Ho2CF2 (space group P-3m1, #164) was studied in DFT (r2SCAN), where its density equals 8.78 g/cm³ and its energy above competing phases equals -101 meV/atom.
Within DFT (r2SCAN), Pd5CdSe (space group P4/mmm) is found to have a density of 10.47 g/cm³, an energy above competing phases of -31 meV/atom, a cohesive energy of 3.76 eV/atom and a states at Fermi level of 0.34 per eV per atom.
Cu4Er3Ge4 (space group Immm, #71) was studied in DFT (r2SCAN), where its density equals 9.28 g/cm³, its energy above competing phases equals -34 meV/atom and its states at Fermi level equals 0.19 per eV per atom.
Within r2SCAN+rVV10, the (121) facet of inverse perovskite Ba3GeO (space group Pnma, #62) (remark: perhaps lowered by a distortion) is found to have a surface energy of 0.60 J/m2.
PbCs2I2Cl2 (space group I4/mmm, #139) was studied in r2SCAN+rVV10, where its net magnetic moment equals 0.00 μB/atom.
L12 Pt3Hf (space group Pm-3m, #221) (spin polarisation off) was studied in DFT (r2SCAN), where its density equals 19.78 g/cm³, its cohesive energy equals 7.01 eV/atom and its states at Fermi level equals 0.046 per eV per atom.
Na4MgGe2Se6 (space group C2) was studied in r2SCAN+rVV10, where its density equals 3.99 g/cm³, its energy above competing phases equals 5 meV/atom and its cohesive energy equals 3.40 eV/atom.
WSe2 with 40% WS2, doped with 10^19.5 cm⁻³ Nb, grown at 700 °C with anion share 0.8 was studied in VASP (PBEsol) (remark: an upper limit), where its log10 of the compensating charge per cm³ equals 12.